Simulation summary

[HSE06] interstitial Si near the interface of SiO2 on Si(001) (model 3), 5.4 Å into the Si from interface 1, bonded to 4 Si at charge +2, bonded to 4 Si at charge -1 (remark: one site in one model; one charge is only metastable; the defect moves or rebonds away from this site; this method missed its lab check): transition level above valence band of Si (0/-1) = 1.23 eV, transition level below conduction band of Si (0/-1) = -0.11 eV, transition level above valence band of amorphous SiO2 (0/-1) = 4.64 eV, transition level below conduction band of amorphous SiO2 (0/-1) = 2.83 eV
[TASK] silicon vacancy (V_Si) in the vicinity of the Si(001)-HfO2 interface, distance from interface 1 3.1 Å, within Si, upper (001) face adjoining HfO2 (remark: one site in one model; a metastable level in HSE06; the same calculation in HSE06 missed its lab check): transition level above valence band of Si (-1/-2) = 0.79 eV
[HISS] interstitial H near the interface of HfSiO4 on Si(001), 0.1 Å into the Si from interface 1, the upper (001) face of Si against HfSiO4, bonded to 1 O at charge +1, bonded to 1 Si at charge -1 (remark: one site in one model; includes a wider rearrangement of the stack; not converged with the cell's size; its depth differs with its charge; the same calculation in HSE06 missed its lab check): transition level above valence band of Si (+1/-1) = 1.35 eV